Computed values

| compound | space group | method | remark | magnetic moment [μ_B/atom] |
|---|---|---|---|---|
| copper chromium fluoride (CuCrF₆) | P222₁ | r2SCAN+U | - | 0.00 |
| indium chromium sulfide (InCrS₂) | R3m | r2SCAN+rVV10 | the magnetic order is undecided | 0.75 |
| τ-AlMn | - | GGA-PBE | - | 1.17 |
| silver aluminum chloride (AgAlCl₄) | I-4 | r2SCAN+rVV10 | - | 0.00 |
| potassium nickel beryllium arsenide (KNi₅BeAs₂) | P4/mmm | r²SCAN | - | 0.00 |
| GdGa | Cmcm | r²SCAN | - | 3.83 |
| Cs₃SeS₂ | P2/m | r2SCAN+rVV10 | - | 0.00 |
| AlMoO₉P₂ | I4cm | r2SCAN+U | - | 0.00 |
| intermetallic Hf₄Os₅Sn | R-3m | r²SCAN | - | 0.00 |
| CrH2 | Pnma | r²SCAN | - | 0.00 |
| LiCoGe | P-3m1 | r²SCAN | - | 0.00 |
| manganotapiolite (Ta₂MnO₆) | - | GGA-PBE | - | 0.00 |
| LuPb₂SbO₆ | Fm-3m | r²SCAN | - | 0.00 |
| titanium palladium germanide (TiPdGe) | P-62m | r²SCAN | - | 0.00 |
| rubidium chromium fluoride (Rb₃Cr₄F₁₂) | R-3m | r2SCAN+U | - | 0.79 |
| Fe₃Li₅Si₂O₁₀ | P-1 | r2SCAN+U | - | 0.00 |
| bismuth zinc titanium oxide (Bi₂ZnTiO₆) | Cm | HSE06+D3 | - | 0.00 |
| copper actinium technetium oxide (Cu₃AcTc₄O₁₂) | Im-3 | r²SCAN | - | 0.00 |
| silver bismuth sulfide (Ag₃BiS₃) | P-1 | r2SCAN+rVV10 | - | 0.00 |
| TaMoTe4 | P-62m | r2SCAN+rVV10 | - | 0.00 |
| Mn₄O₈H₃ | P1 | r2SCAN+U | - | 0.00 |
| Eu₂O₂HCl | C2/m | GGA-PBE | - | 2.33 |
| cobalt indium selenide (Co₂InSe₄) | Pmn2₁ | r²SCAN | - | 0.00 |
| V₆Ge₂B | P-62m | r²SCAN | - | 0.00 |